Computed values

| crystal | space group | case | method | remark | result |
|---|---|---|---|---|---|
| BaVO3 | #221 | - | DFT-PBEsol | - | net magnetic moment 0.1 μB/atom |
| Sc3TiO | #221 | - | SCAN | not the ground state | net magnetic moment 0.7 μB/atom |
| W5V2 | #139 | on the lattice of Nb5V2 | DFT-r2SCAN | - | mean distance to the nearest neighbour 2.784 Å; mean distance from the W site to its first shell of neighbours 2.894 Å |
| Au2HgSiS3Se | #8 | - | MACE-MPA-0 (machine-learned potential) | doubtful: it relaxed to a cell whose proportions differ from the given one's by over 8%; without LO-TO splitting | highest zone-center phonon frequency 456 cm-1 |
| Hf2InTe4 | #10 | +1% uniaxial strain along [010] | DFT-r2SCAN | - | density of states within about 0.2 eV of the Fermi level 0.399 states/eV per atom; energy relative to the unstrained cell 0.694 meV/atom; uniaxial stress, positive in tension 0.611 GPa |
| C6H14O5 | C2 | at 3 GPa | rVV10 | - | volume 7 Å³/atom |
| NbIrPb | #216 | - | DFT (LDA) | - | lowest optical phonon at the zone centre (negative if imaginary) 161.5 cm⁻¹ |
| Mg2SnO4 | C2/m | -0.75% uniaxial strain along [100] | DFT-PBEsol | doubtful | hole mass (harmonic mean over directions) 3.097 m_e |